DFT results

Q: What does DD-PBE0 on HSE06 geometries give for an yttrium substitutional on zirconium complexed with a nitrogen substitutional on oxygen in HZO (HfZrO4) [Pc] (polar orthorhombic phase, Hf and Zr in alternate (001) planes, charge +1, spin 1/2, on the O site with 2 Hf and 1 Zr at a mean 2.11 Å, about C1 symmetry, nucleus: Zr with 7 O at 1.99 to 2.26 Å, 2.99 Å from the atom with the most spin)?
A: The ⁹¹Zr nuclear quadrupole coupling constant (NQCC) is -34.9 MHz and the N↑ − N↓ in the atom's Voronoi cell is 0.003 electrons.

Task: estimate the PBEsol on HSE06 geometries result for a sulfur substitutional on oxygen in baddeleyite (zirconia) (charge +1, spin 1/2, on the O site with 3 Zr at a mean 2.09 Å, about C1 symmetry, nucleus: Zr with 6 O at 2.07 to 2.20 Å and 1 S at 2.47 Å, 2.47 Å from the atom with the most spin) (remark: this charge is never the stable one).
Answer: ⁹¹Zr nuclear quadrupole coupling constant (NQCC) 26.1 MHz and N↑ − N↓ in the atom's Voronoi cell 0.002 electrons